First-principles data

Task: estimate the r²SCAN result for Ba₃Ti₂SnO₉ (P4/mmm, tetragonal).
Answer: m_e* 0.71 m₀

Task: estimate the GGA-PBEsol result for CdZnSSe (P3m1, trigonal) (-2% biaxial strain in the (0001) plane).
Answer: m_e* 0.08 m₀

Task: estimate the GGA-PBE result for InAlO₃ (Cc, monoclinic) (+3% uniaxial strain along [010], other dimensions held).
Answer: m_e* 0.38 m₀

Q: What does TPSS give for TlMnF₃ (Pm3̄m, cubic)?
A: The m_e* is 0.48 m₀.

Task: estimate the LDA result for Cd₅HgTe₆ (P3m1, trigonal) (remark: doubtful: the gap is so narrow that the bands may be inverted).
Answer: m_e* 0.03 m₀

Q: What does LDA give for WMoO₆ (P2₁/m, monoclinic)?
A: The m_e* is 0.48 m₀.

Task: estimate the LDA result for Mo₄STe₇ (Pm, monoclinic).
Answer: m_e* 0.61 m₀

Q: What does optB88-vdW give for Bi₂SSeTe (R3m, rhombohedral)?
A: The m_e* is 0.12 m₀.

Task: estimate the GGA-PBE result for cubic BaZrO₃ (+0.75% uniaxial strain along [001]).
Answer: m_e* 0.50 m₀

Task: estimate the LDA result for KMgLaWO₆ (F4̄3m, cubic).
Answer: m_e* 1.11 m₀

Task: estimate the PBE+D3(BJ) result for Bi₃InS₃Se₃ (R3m, rhombohedral).
Answer: m_e* 0.18 m₀

Task: estimate the LDA result for GaAlS₃ (R3̄, rhombohedral) (remark: doubtful).
Answer: m_e* 0.56 m₀

Task: estimate the AM05 result for InSc₂AlN₄ (P4̄m2, tetragonal).
Answer: m_e* 0.31 m₀

Task: estimate the GGA-PBEsol result for BaAl2SnO6 (R32) (remark: doubtful: the gap is so narrow that the bands may be inverted).
Answer: m_e* 0.18 m₀

Task: estimate the r²SCAN result for Lu₂ScInN₄ (I4̄m2, tetragonal).
Answer: m_e* 0.31 m₀

Q: What does r²SCAN give for TiSi₃O₈ (C2/m, monoclinic) (on the lattice of GeSi3O8) (remark: doubtful)?
A: The m_e* is 2.39 m₀.

Q: What does GFN1-xTB (tight binding) give for SnSi5C6 (P3m1) (-2.4% biaxial strain in the (10-10) plane)?
A: The m_e* is 0.78 m₀.

Task: estimate the mBJ result for GeSiS2Se2 (C2) (+1% uniaxial strain along [001]).
Answer: m_e* 0.58 m₀

Q: What does GGA-PBEsol give for AlB₃As₄ (P4̄3m, cubic) (-1.5% biaxial strain in the (001) plane)?
A: The m_e* is 0.31 m₀.

Q: What does revPBE give for Pb6S5Se (P-3m1) (+4.5% biaxial strain in the (0001) plane) (remark: doubtful: the gap is so narrow that the bands may be inverted)?
A: The m_e* is 0.18 m₀.

Q: What does GGA-PBE give for Cs₃Bi₇Se₁₂ (Cm, monoclinic) (+1% uniaxial strain along [100])?
A: The m_e* is 0.21 m₀.

Q: What does GGA-PBEsol give for Ag₂TaNbO₆ (R3̄, rhombohedral)?
A: The m_e* is 0.45 m₀.

Q: What does GGA-PBE give for ScGa₂AlO₆ (R3, rhombohedral) (-1.2% uniaxial strain along [0001])?
A: The m_e* is 0.38 m₀.

Task: estimate the GGA-PBEsol result for Li₃SbS₄ (I4̄3m, cubic) (remark: doubtful).
Answer: m_e* 1.09 m₀

Task: estimate the r2SCAN+D3(BJ) result for Na3V6N11 (P4bm) (-3% uniaxial strain along [100]).
Answer: m_e* 1.96 m₀

Q: What does LDA give for tetragonal ZrOS (-1.5% biaxial strain in the (001) plane)?
A: The m_e* is 0.38 m₀.

Q: What does GGA-PBEsol give for Pb₂ZrSnO₆ (Amm2, orthorhombic) (-2.25% biaxial strain in the (100) plane)?
A: The m_e* is 0.30 m₀.

Task: estimate the MS2 result for KF (Fm-3m) (at 8 GPa).
Answer: m_e* 0.53 m₀

Task: estimate the GGA-PBEsol result for CuAu-ordered GaAlN₂.
Answer: m_e* 0.25 m₀

Q: What does rVV10 give for Ruddlesden-Popper Sr2ZrO4 (I4/mmm) (at 8 GPa) (remark: doubtful)?
A: The m_e* is 0.51 m₀.

Task: estimate the LDA result for InGa2PAs2 (I-4m2).
Answer: m_e* 0.03 m₀

In experiments on TlBr (Pm-3m), the electron mass is 0.52 m_e (polaron mass, cyclotron resonance).
Task: estimate the WC result for CsCl-type TlBr (Pm-3m).
Answer: m_e* 0.17 m₀